Calculated properties

Crystal; System; Functional; Remark; Result
H-covered Si(001)-2×1, strained by +1.5% in its plane; reaction SiH2(g) + H* → SiH3* (insertion in a surface bond) at a surface Si atom, 2.44 nm² cell; ωB97M-V//r2SCAN+rVV10; "not checked against measurements; a structure isn't fully relaxed"; reaction energy with the separated reactants as the zero of energy, to the product -2.68 eV
reaction CuI* + Si(CH3)3* → Cu* + SiI(CH3)3* on Cu(111); -; optB88-vdW//rev-vdW-DF2; this method puts whole depositions too far uphill; reaction energy for separately adsorbed reactants and products 0.62 eV
α-cristobalite SiO₂(101) with 4.9 Q3 silanols (single Si-OH) per nm²; "reaction O-Hf(C5H5)(NMe2)2* + OH → O-Hf(C5H5)(NMe2)(OH)* + NMe2 (ligand's substitution by a radical; following O-H* + HfCp(NMe2)3 → O-Hf(C5H5)(NMe2)2* + HNMe2; the grafted Hf is bonded to one O of the surface), cell cross-section 1.63 nm² parallel to the surface"; r2SCAN+rVV10; not checked against measurements; net reaction energy including product desorption, from separated reactants to separated products -1.76 eV
the reaction Si3H8* → SiH3SiH2* + SiH3* on Si-terminated Mo3Si(110); -; RPBE//rev-vdW-DF2; "not checked against measurements; an adsorbate has partly split"; reaction energy for separately adsorbed reactants and products -1.00 eV
the reaction Ni(CH3NC(CH3)NCH2)(Me-amd)* → Ni(Me-amd)* + CH3NC(CH3)NCH2* on Ni/Si-terminated NiSi(111); Me-amd: N,N'-dimethylacetamidinate; optB88-vdW//rev-vdW-DF2; this method puts whole depositions too far uphill; reaction energy for separately adsorbed reactants and products -0.28 eV
clean tungsten (110) surface; "reaction HfCp(OMe)3 → C8H13HfO3* + H* (by C-H scission; HfCp(OMe)3 = (cyclopentadienyl)trimethoxohafnium) at a full inhibitor layer of (dimethylamino)trimethylsilane (bound by SiMe3(NMe2) → SiC5H14N* + ½ H2; 2.0 per nm²), less one molecule per cell,, cell footprint 1.48 nm²"; optB88-vdW//r2SCAN+rVV10; "not checked against measurements; other bonds change too"; reaction energy before product desorption, relative to the separated reactants -4.05 eV
α-Al₂O₃(0001) slab with a fluorinated surface holding 15.3 F per nm²; ligand transfer F* + Si(CH3)4 → CH3* + SiF(CH3)3, which hands CH3 to a top Al atom (originally bonded to 3 O and 3 F), simulation cell with a 1.37 nm² cross-section parallel to the surface; RPBE//r2SCAN+rVV10; "not checked against measurements; a surface atom is also pulled from its site; the product has a lower form"; "reaction energy ΔE = E(separated products) − E(separated reactants) 1.74 eV; desorption energy of the gaseous reaction product 0.04 eV"
Mo(110) with 0.9 Cl per nm² on its terrace; etch step *Mo + *Cl → MoCl(g) (the Mo is an adatom, and takes Cl from the terrace), 1.12 nm² cell; RPBE//r2SCAN+rVV10; "not checked against measurements; the open-shell product is less sure"; "energy of reaction with the products at infinite separation 4.73 eV; desorption energy of the gaseous reaction product 4.20 eV"
a-Ta₂O₅ (4.7 OH/nm²); reaction O-H* + Hf(NEtMe)4 → O-Hf(NEtMe)3* + HNEtMe (Hf(NEtMe)4 = tetrakis(ethylmethylamido)hafnium), cell footprint 1.27 nm²; ωB97M-V//r2SCAN+rVV10; "not checked against measurements; one patch of a glass that a learned potential made; the slab has a lower form"; "reaction energy before product desorption, relative to the separated reactants -3.02 eV; net reaction energy with reactants and products at infinite separation -1.91 eV; reaction energy for desorption of the gaseous product 1.11 eV"
amorphous Si₃N₄ with 4.3 NH₂ and 4.3 NH per 100 Å² of surface; reaction N-H* + PH2(tBu) → N-PH2* + isobutane (PH2(tBu) = (tert-butyl)phosphine), cell footprint 1.16 nm²; ωB97M-V//r2SCAN+rVV10; "not checked against measurements; its edge-sharing tetrahedra may be unusually reactive; one patch of a glass that a learned potential made; the slab has a lower form"; "reaction energy before product desorption, relative to the separated reactants -0.57 eV; net reaction energy with reactants and products at infinite separation -0.19 eV; overall reaction energy, separated reactants to separated products (annealed surface) -0.37 eV; reaction energy for desorption of the gaseous product 0.37 eV"
the reaction CHOH* → CH* + OH* on Si-terminated C49-TiSi2(021) (axes a < c < b); -; RPBE//rev-vdW-DF2; not checked against measurements; reaction energy for separately adsorbed reactants and products -2.16 eV
surface reaction SiH₂I* → SiHI* + H* on the Si-terminated IrSi(011) surface (axes b < a < c); -; r2SCAN+rVV10//rev-vdW-DF2; not checked against measurements; reaction energy for separately adsorbed reactants and products -0.35 eV
bare (111) facet of bixbyite-structured Y₂O₃; ligand transfer O* + SOCl2 → O-SOCl* + Cl*, which hands Cl to a top Y atom (originally bonded to 5 O), simulation cell with a 1.94 nm² cross-section parallel to the surface; r2SCAN+rVV10; "not checked against measurements; the ligand ends on another atom"; lowest reaction energy found among the sites, separated reactants to product -4.14 eV
reaction Ir(EtCp)(chd)* → Ir(chd)* + (EtCp)* on Ir(111); chd: 1,3-cyclohexadiene; rev-vdW-DF2; this method puts whole depositions too far uphill; reaction energy for separately adsorbed reactants and products -2.90 eV
hydroxylated monoclinic HfO₂(-111) with 2.3 terminal and 2.3 bridging OH/nm²; "reaction O-Hf(NMe2)3* → O-Hf(NMe2)(NMeCH2)* + HNMe2 (hydrogen transfer between ligands; following O-H* + Hf(NMe2)4 → O-Hf(NMe2)3* + HNMe2; the grafted Hf is bonded to two O of the surface), cell cross-section 1.31 nm² parallel to the surface"; RPBE//r2SCAN+rVV10; not checked against measurements; "overall reaction energy, products separated 1.53 eV; reaction energy with products still adsorbed 1.02 eV; energy cost of desorbing the gaseous product from the surface 0.51 eV"
CH₃CH(ads) → CH₃C(ads) + H(ads) on the Ru(10-11) surface; -; optB88-vdW//rev-vdW-DF2; not checked against measurements; reaction energy for separately adsorbed reactants and products -0.88 eV
model of the native oxide film on cobalt, wurtzite CoO(0001) with bridging OH at a surface density of 5.7 nm⁻²; "reaction AcOH → OAc* + H* (by O-H scission; AcOH = acetic acid), cell footprint 1.40 nm²"; HSE06-D3(BJ)//r2SCAN+rVV10; not checked against measurements; annealed-surface reaction energy, separated reactants to adsorbed products -1.76 eV
the reaction cyclo[CH(Si)CHCHCHCH]* → (Cp)* + Si* on Si-terminated CoSi2(111); -; r2SCAN+rVV10//rev-vdW-DF2; not checked against measurements; reaction energy for separately adsorbed reactants and products 0.21 eV
otherwise H-covered 3C-SiC(001)-2×1; "reaction C2H2(g) → C2H2* (addition to dangling bonds; one C atom bonds to each site) at the two atoms of one dimer (bare Si and bare Si), cell cross-section 1.52 nm² parallel to the surface"; RPBE//r2SCAN+rVV10; not checked against measurements; reaction energy with the separated reactants as the zero of energy, to the product -2.79 eV
CNCO* dissociation into CN* and CO* on Co(0001); -; rev-vdW-DF2; not checked against measurements; reaction energy for separately adsorbed reactants and products -1.10 eV
the reaction cyclo[CH2CH2CH2CH2CH]* → cyclo[CH2CH2CH2CHCH]* + H* on Al-terminated θ-CuAl2(001); -; optB88-vdW//rev-vdW-DF2; not checked against measurements; reaction energy for separately adsorbed reactants and products 0.08 eV
vitreous Zr₂Al₂O₇; reaction Zr-O + H2O → Zr-OH + H-O of one molecule with one Zr-O bond, one bond selected for low product energy, r = 1.97 Å, CN(attacked Zr) = 6 O, CN(leaving O) = 3 Zr, angles to the bond at the leaving atom 104° and 146°; rev-vdW-DF2 on r2SCAN+rVV10 geometries; "the same calculation in r2SCAN+rVV10 missed its lab check on reaction energies; a learned potential made the glass; other bonds change too; the search is unsure in glasses with a metal; the molecule splits at another bond first; the attacked bond doesn't fully break"; E(product) − E(empty glass) − E(free molecule) -0.81 eV
bare rutile GeO2(110); etch step HCl(g) → Cl (on 1 Ge) + H (on 1 O) (HCl splitting its H-Cl bond, starting over Ge and O), 1.07 nm² cell; r2SCAN+rVV10; "not checked against measurements; sensitive to the slab's thickness"; product energy minus the sum of the isolated reactant energies -1.87 eV
dissociation of adsorbed CH₂CHCHCH₂ into adsorbed CH₂CHCHCH and H on the N/Ti-terminated TiN(100) surface; -; r2SCAN+rVV10//rev-vdW-DF2; not checked against measurements; reaction energy for separately adsorbed reactants and products 1.54 eV
reaction Ru(chd)* → Ru* + chd* on Ru/Si-terminated CsCl-type RuSi(110); chd: 1,3-cyclohexadiene; RPBE//rev-vdW-DF2; this method puts whole depositions too far uphill; reaction energy for separately adsorbed reactants and products 1.47 eV
reaction SiHI* → SiI* + H* on Si-terminated ZrSi2(021) (axes c < a < b); -; optB88-vdW//rev-vdW-DF2; not checked against measurements; reaction energy for separately adsorbed reactants and products -0.54 eV
the reaction SiClCH3* → SiCH3* + Cl* on Si-terminated hexagonal MoSi2(10-11); -; optB88-vdW//rev-vdW-DF2; not checked against measurements; reaction energy for separately adsorbed reactants and products -0.37 eV
hydrogen-terminated Si(001)-2×1 surface with SB steps in the non-rebonded configuration; reaction H* + H* → H2(g) (recombinative desorption) at two neighbouring atoms of a step's edge (Si-H and Ge-H), cell cross-section 4.73 nm² parallel to the surface; HSE06-D3(BJ)//r2SCAN+rVV10; "not checked against measurements; a state with two lone dangling bonds may have a lower, spin-polarized form; its electronic state is in doubt"; overall reaction energy, products separated 2.06 eV
splitting of chemisorbed AlH₃Cl into adsorbed AlH₂Cl and a hydrogen adatom on Al-terminated RuAl(100); -; RPBE//rev-vdW-DF2; this method puts whole depositions too far uphill; reaction energy for separately adsorbed reactants and products 0.43 eV
methylated silica glass (SiCOH) with three Si atoms for every two methyl groups (simulation cell Si₂₇C₁₈O₄₅H₅₄); reaction Si-CH3 + HBr → Si-Br + CH4 of one molecule with one Si-CH3 bond, one bond chosen as representative, 1.83 Å long, coordination 3 O + 1 C at the attacked Si and 3 H + 1 Si at the leaving C, angles to the bond at that C 109°, 110°, 113°; r2SCAN on r2SCAN+rVV10 geometries; "the same calculation in r2SCAN+rVV10 missed its lab check on reaction energies; the glass is a bond-switching model"; ΔE_rxn (vs. free molecule + empty glass, by-product removed to the gas phase, negative = favourable) -0.90 eV
Ta(NH₂)Cl₂* → Ta(NH₂)Cl* + Cl* on the N-terminated ε-TaN(10-11) surface; -; optB88-vdW//rev-vdW-DF2; this method puts whole depositions too far uphill; reaction energy for separately adsorbed reactants and products -0.54 eV
dissociation of CHNH₂* into CNH₂* and H* on the Si-terminated HfSi(210) surface (lattice parameters b < c < a); -; r2SCAN+rVV10//rev-vdW-DF2; not checked against measurements; reaction energy for separately adsorbed reactants and products 0.48 eV